Calculated properties

CdP2 (110) covered by WSe2 (0001)
functional: r2SCAN+rVV10
ideal work of separation (W_sep): 0.347 J/m^2
d_min (film–substrate): 3.00 Å
interface dipole: -0.216 eV

MgBr2 (0001)/CsICl2 (12-32) junction
functional: r2SCAN+rVV10 with HSE06 band edges
valence-band edge of MgBr2 above that of CsICl2: -1.42 eV
conduction-band edge of MgBr2 above that of CsICl2: 0.830 eV

P-31c Ti3O(0001) on F-43m GaSb(111)B, fit 2
functional: r2SCAN+rVV10
remark: this method failed a lab check: work of separation
ideal work of separation (W_sep): 3.10 J/m^2

Pm-3m HoTl(110) on I41/amd TiO2(101)
functional: r2SCAN+rVV10 with HSE06 band edges
remark: this method failed a lab check: a barrier's change between two metals on one substrate; 4f levels left out
electron injection barrier: 0.0598 eV
hole injection barrier: 3.53 eV

Fm-3m Na2S(110) on F-43m BeSe(110)
functional: r2SCAN+rVV10
ideal work of separation (W_sep): 0.584 J/m^2
d_min (film–substrate): 1.94 Å
interface dipole: -1.90 eV

Fm-3m Cu(100) on Fd-3m HfMo2(100)
functional: r2SCAN+rVV10
ideal work of separation (W_sep): 3.55 J/m^2
d_min (film–substrate): 2.45 Å
Φ(Cu) − Φ(HfMo2): 0.840 eV

Zn3P2 (100)/hexagonal Si3N4 (10-10) junction
functional: r2SCAN+rVV10 with HSE06 band edges
valence-band edge of Zn3P2 above that of Si3N4: 1.43 eV
conduction-band edge of Zn3P2 above that of Si3N4: -3.19 eV

I4/mcm Ta2B(101) on R-3m B(10-11)
functional: r2SCAN+rVV10 with HSE06 band edges
remark: this method failed a lab check: a barrier's change between two metals on one substrate
electron injection barrier: 1.15 eV
hole injection barrier: 0.905 eV